Computed values

At the r²SCAN level, orthorhombic Al5PAs3Sb (No. 44) shows a calculated band gap of 1.41 eV.

According to PET-OMat-S (machine-learned potential), orthorhombic RuB2 has a lowest optical phonon at the zone centre (negative if imaginary) of 167.1 cm⁻¹.